DFT results

wurtzite GaN with 25% La on the cation sublattice (stress-free, one Ga36La12N48 SQS, most favourable unconstrained ferroelectric reversal path identified in a cell of 48 f.u.) was studied in HSE06 on r2SCAN+rVV10 geometries, where its calculated electronic band gap (at the transition state) equals 2.33 eV.

Within DFT (r2SCAN), the N_Si defect in C54 titanium disilicide (remark: not checked against measurements) is found to have a relaxation volume ΔV_rel of -5.1 Å3, a strain derivative of the formation energy under tensile biaxial strain in the (001) plane of 48 meV/% and a strain derivative of the defect formation energy under uniaxial tension along [100] of 14 meV/%.